First-principles data

Within transition-state theory with Eckart tunneling on ωB97M-V//ωB97X-D3(BJ), the gas-phase protolysis Ru(C2H5)Cp(CO)2 + N2H4 → Ru(NH2NH)(C2H5)(CO)2 + CpH (remark: this method missed its lab check on rates; part of the path wasn't followed, so the barrier may be higher) is found to have a log10 of the high-pressure-limit rate constant (cm³ molecule⁻¹ s⁻¹) at 100 °C of -31.3, a log10 of the high-pressure-limit rate constant (cm³ molecule⁻¹ s⁻¹) at 200 °C of -27.9, a log10 of the high-pressure-limit rate constant (cm³ molecule⁻¹ s⁻¹) at 300 °C of -25.7 and a log10 of the high-pressure-limit rate constant (cm³ molecule⁻¹ s⁻¹) at 400 °C of -24.1.

the metathesis reaction InCl3 + SiH2Cl2 → InHCl2 + SiHCl3 in the gas phase was studied in transition-state theory with Eckart tunneling on r2SCAN-D4//ωB97X-D3(BJ) (remark: not checked against measurements), where its log10 of the high-pressure-limit rate constant (cm³ molecule⁻¹ s⁻¹) at 100 °C equals -23.2, its log10 of the high-pressure-limit rate constant (cm³ molecule⁻¹ s⁻¹) at 200 °C equals -21.4, its log10 of the high-pressure-limit rate constant (cm³ molecule⁻¹ s⁻¹) at 300 °C equals -20.3 and its log10 of the high-pressure-limit rate constant (cm³ molecule⁻¹ s⁻¹) at 400 °C equals -19.4.

Within transition-state theory with Eckart tunneling on CCSD(T)//ωB97X-D3(BJ), the gas-phase oxidative addition Rh(C2H4)Cp + NH3 → RhH(C2H4)(NH2)Cp (remark: the same calculation in ωB97M-V missed its lab check on rates; may be far slower at low pressure; its basis overbinds saddles with such heavy atoms, so the barrier is probably too low) is found to have a log10 of the high-pressure-limit rate constant (cm³ molecule⁻¹ s⁻¹) at 100 °C of -16.4, a log10 of the high-pressure-limit rate constant (cm³ molecule⁻¹ s⁻¹) at 200 °C of -15.8, a log10 of the high-pressure-limit rate constant (cm³ molecule⁻¹ s⁻¹) at 300 °C of -15.4 and a log10 of the high-pressure-limit rate constant (cm³ molecule⁻¹ s⁻¹) at 400 °C of -15.0.

Within transition-state theory with Eckart tunneling on PBE0-D3(BJ)//ωB97X-D3(BJ), the gas-phase reaction HfCpCl3 + SiH(OSiH3)3 → HfHCl3 + Si(OSiH3)3(cyclo[CHCHCHCHCH]) (second reactant: a molecular model of a hydride; surface modeled: silica) (remark: not checked against measurements; another of the model's groups binds in the highest saddle, which may lie too low) is found to have a log10 of the high-pressure-limit rate constant (cm³ molecule⁻¹ s⁻¹) at 100 °C of -35.3, a log10 of the high-pressure-limit rate constant (cm³ molecule⁻¹ s⁻¹) at 200 °C of -31.4, a log10 of the high-pressure-limit rate constant (cm³ molecule⁻¹ s⁻¹) at 300 °C of -28.8 and a log10 of the high-pressure-limit rate constant (cm³ molecule⁻¹ s⁻¹) at 400 °C of -27.0.